According to r2SCAN, W on Zn's site with added H near the interface of amorphous Al2O3 on amorphous InGaZn4O7 (2.7 Å into the amorphous InGaZn4O7 from interface 1) (remark: one site in one model; shallow levels aren't counted; includes a wider rearrangement of the stack) has a stable charge across the gap of amorphous InGaZn4O7 of 5 e.
According to HISS, C on O's site near the interface of amorphous HfO2 on amorphous InGaZn4O7 (6.2 Å into the amorphous InGaZn4O7 from interface 1) (remark: one site in one model; shallow levels aren't counted; includes a wider rearrangement of the stack) has a stable charge across the gap of amorphous InGaZn4O7 of 6 e.